Relaxed structures from a DFT study of Si substituting for Ni at the coincidence interface of Pnma NiSi(010) with Ta-terminated WC-type TaN(0001)

They can include metastable forms and reference structures, such as a clean host or a free molecule. Learned potentials proposed many of the starting structures, and made any amorphous part.

A slab (N57Ni71Si73Ta76), relaxed in r2SCAN with the first 58 atoms held:
277
Lattice="5.1101 5.5699 0 -15.3303 11.1397 0 0 0 34.4" pbc="T T F"
N -0.074 0.085 13.691
N -1.903 2.437 13.698
N 1.021 2.714 13.693
N -3.801 4.75 13.738
N -0.84 5.051 13.725
N 2.139 5.364 13.677
N 0.242 7.666 13.691
N -10.554 9.184 13.733
N -7.588 9.476 13.725
N -4.634 9.766 13.745
N -12.416 11.509 13.699
N -9.488 11.824 13.68
N -6.497 12.125 13.7
N -11.359 14.149 13.678
N -8.415 14.457 13.674
N -8.675 6.841 13.757
N -5.695 7.109 13.754
N -2.747 7.384 13.77
N -1.7 10.045 13.775
Ta 0.819 4.392 15.137
Ta 1.862 7.042 15.098
Ta -7.904 11.197 15.1
Ta -12.706 13.131 15.128
Ta -9.766 13.466 15.105
Ta -6.839 13.784 15.136
Ta -0.34 1.745 15.156
Ta -2.147 4.115 15.248
Ta 3.726 4.629 15.182
Ta -7.13 6.185 15.24
Ta -4.139 6.348 15.224
Ta -1.116 6.737 15.195
Ta -8.928 8.512 15.241
Ta -5.986 8.781 15.188
Ta -3.072 9.076 15.245
Ta -0.087 9.301 15.15
Ta -13.846 10.562 15.159
Ta -10.824 10.837 15.226
Ta -4.951 11.445 15.183
Si 2.403 5.701 17.246
Ni -6.505 12.171 17.19
Ni 1.123 1.718 17.268
Si -0.159 3.743 17.339
Ni 0.737 7.537 17.307
Si -10.601 8.76 17.346
Si -7.922 10.109 17.319
Si -12.514 11.301 17.301
Si -9.82 14.911 17.269
Ni -1.857 2.303 17.388
Si -2.525 5.937 17.367
Si -5.017 9.732 17.426
Si -2.6 10.581 17.409
Ni -8.991 12.522 17.361
Ni -11.563 13.456 17.361
Si -5.064 4.278 17.529
Ni -9.11 6.964 17.486
Ni -4.237 7.472 17.526
Ni -6.747 7.99 17.485
Ni -1.676 8.162 17.463
Si -0.756 5.073 4.598
Ta -0.341 1.761 6.493
Ta -5.177 3.809 6.549
Ta -2.231 4.067 6.489
Ta 0.791 4.35 6.5
Ta 3.742 4.676 6.506
Ta -7.029 6.145 6.547
Ta -4.079 6.437 6.538
Ta -1.148 6.749 6.508
Ta 1.787 7.001 6.502
Ta -8.907 8.479 6.53
Ta -5.952 8.776 6.54
Ta -13.762 10.538 6.5
Ta -10.793 10.818 6.508
Ta -7.832 11.115 6.521
Ta -4.878 11.417 6.535
Ta -12.664 13.162 6.503
Ta -9.708 13.462 6.505
Ta -6.757 13.752 6.515
Ta -3.012 9.088 6.551
N -0.048 0.086 7.964
N -1.942 2.415 7.973
N 1.034 2.707 7.982
N -3.835 4.778 8.011
N -0.868 5.064 7.967
N 2.109 5.359 7.984
N -8.649 6.824 8.009
N -5.693 7.117 8.013
N -2.758 7.422 8.018
N 0.215 7.709 8.004
N -10.529 9.166 7.987
N -7.571 9.459 8
N -4.618 9.758 8.014
N -1.669 10.055 8.02
N -12.413 11.512 7.972
N -9.453 11.802 7.978
N -6.495 12.098 7.992
N -11.335 14.149 7.968
N -8.379 14.445 7.973
Ta -0.329 1.743 9.377
Ta -5.175 3.795 9.421
Ta -2.214 4.088 9.39
Ta 0.748 4.38 9.382
Ta 3.707 4.675 9.378
Ta -7.053 6.142 9.43
Ta -4.098 6.434 9.425
Ta -1.142 6.726 9.402
Ta 1.821 7.02 9.386
Ta -8.932 8.486 9.411
Ta -5.975 8.779 9.421
Ta -3.022 9.074 9.432
Ta -13.774 10.539 9.378
Ta -10.815 10.829 9.389
Ta -7.856 11.123 9.397
Ta -4.899 11.419 9.416
Ta -12.698 13.175 9.379
Ta -9.738 13.469 9.379
Ta -6.78 13.763 9.392
N -0.053 0.084 10.825
N -1.934 2.432 10.833
N 1.022 2.722 10.825
N -0.865 5.065 10.844
N 2.099 5.357 10.825
N -10.542 9.173 10.846
N -12.424 11.512 10.829
N -9.47 11.806 10.832
N -6.506 12.105 10.845
N -11.35 14.154 10.823
N -8.391 14.451 10.825
N -3.82 4.771 10.867
N -8.66 6.828 10.872
N -5.705 7.115 10.879
N -2.748 7.409 10.877
N 0.209 7.701 10.851
N -7.586 9.461 10.857
N -4.627 9.756 10.874
N -1.674 10.049 10.885
Ta -0.326 1.746 12.267
Ta -5.168 3.787 12.303
Ta -2.205 4.086 12.3
Ta 0.754 4.381 12.271
Ta 3.706 4.676 12.267
Ta -7.055 6.139 12.332
Ta -4.093 6.425 12.326
Ta -1.135 6.719 12.3
Ta 1.832 7.02 12.263
Ta -8.935 8.493 12.312
Ta -5.978 8.777 12.314
Ta -3.018 9.065 12.333
Ta -13.777 10.54 12.27
Ta -10.822 10.831 12.289
Ta -7.861 11.127 12.273
Ta -4.901 11.422 12.306
Ta -12.702 13.176 12.262
Ta -9.748 13.473 12.254
Ta -6.784 13.772 12.28
Si -0.541 1.049 18.806
Ni 3.729 4.47 18.805
Si 2.026 2.963 18.884
Ni -14.125 10.65 18.919
Si -7.946 13.869 18.874
Si -3.296 3.024 19.012
Ni -1.582 4.526 19.004
Ni 0.974 5.101 18.958
Si -0.662 6.724 18.985
Ni -11.556 10.018 19.033
Si -10.638 12.155 18.985
Ni -4.054 5.275 19.211
Si -5.771 6.768 19.155
Si -8.246 8.363 19.182
Si -3.162 8.54 19.213
Ni -6.542 10.013 19.183
Si -5.628 12.199 19.241
Ni -1.457 10.082 19.283
Ni -9.006 10.619 19.261
Ni -3.981 10.697 19.323
Ni -1.571 2.315 20.518
Si 2.683 5.689 20.516
Ni 1.037 1.65 20.559
Si 0.112 3.819 20.601
Si -12.574 11.308 20.629
Ni -11.7 13.504 20.554
Si -10.009 15.007 20.567
Ni 0.985 7.237 20.676
Ni -9.133 12.828 20.701
Si -4.965 3.874 20.833
Si -2.4 5.778 20.765
Ni -1.545 7.939 20.808
Si -10.071 9.398 20.789
Ni -6.632 13.485 20.819
Si -7.496 5.755 20.927
Ni -9.201 7.23 20.925
Ni -4.109 7.265 20.876
Ni -6.659 7.927 20.928
Si -4.999 9.439 20.906
Si -7.464 11.283 20.85
Si -0.587 1.064 22.201
Si 1.994 2.918 22.226
Ni 3.668 4.448 22.212
Si -3.111 2.918 22.311
Ni -1.432 4.433 22.318
Ni 1.108 5.104 22.264
Ni -14.214 10.727 22.278
Si -10.801 12.266 22.306
Si -0.562 6.63 22.4
Ni -11.672 10.065 22.394
Ni -9.125 10.728 22.413
Si -8.243 14.128 22.374
Ni -3.983 5.127 22.464
Si -3.119 8.519 22.519
Si -5.713 12.224 22.539
Si -5.676 6.637 22.551
Si -8.247 8.546 22.552
Ni -6.553 10.04 22.588
Ni -1.431 10.019 22.554
Ni -4.013 10.701 22.562
Ni 1.012 1.69 23.928
Ni -1.509 2.312 23.892
Si 2.697 5.643 23.924
Si 0.164 3.853 23.966
Ni 1.07 7.206 23.993
Si -12.605 11.349 24.024
Ni -9.219 12.876 24.005
Ni -11.787 13.532 23.954
Si -10.103 15.064 23.96
Si -4.874 3.835 24.148
Si -2.352 5.707 24.06
Ni -1.462 7.888 24.134
Si -10.123 9.469 24.097
Si -7.537 5.745 24.212
Ni -4.043 7.198 24.159
Ni -9.224 7.257 24.18
Ni -6.636 7.904 24.215
Si -7.572 11.338 24.175
Ni -6.683 13.534 24.16
Si -4.939 9.41 24.252
Si -0.677 1.013 25.52
Si -2.929 2.893 25.607
Ni 3.594 4.415 25.623
Ni -1.329 4.51 25.638
Ni 1.129 5.074 25.616
Ni -14.22 10.774 25.587
Ni -1.354 10.006 25.745
Ni -9.18 10.723 25.701
Si -10.718 12.434 25.67
Si -8.332 14.21 25.704
Si 1.889 2.809 25.772
Si -3.041 8.498 25.753
Si -8.279 8.592 25.828
Ni -6.584 10.04 25.759
Ni -11.714 10.168 25.812
Si -5.727 12.214 25.802
Ni -3.93 5.036 25.874
Si -5.648 6.566 25.853
Si -0.433 6.719 25.877
Ni -3.998 10.684 25.92
Ni 1.392 7.119 27.229
Ni 0.673 1.416 27.303
Si -2.257 5.959 27.318
Ni -4.052 7.219 27.278
Ni -9.253 7.302 27.336
Ni -6.622 7.938 27.286
Si -12.619 11.631 27.335
Ni -6.856 13.484 27.304
Ni -11.661 13.741 27.313
Si 0.055 3.701 27.421
Si 0.101 9.038 27.375
Si -10.157 9.363 27.446
Si -10.38 15.862 27.546
Si 2.312 4.906 27.609
Si -7.498 5.838 27.553
Si -8.038 11.434 27.647
Ni -2.51 3.725 27.68
Si -4.767 9.276 27.736
Si -1.53 1.648 27.849
Ni -2.392 9.176 27.797
Ni -5.878 11.171 27.817
Ni -10.348 11.587 27.753
Si -9.306 13.649 27.845
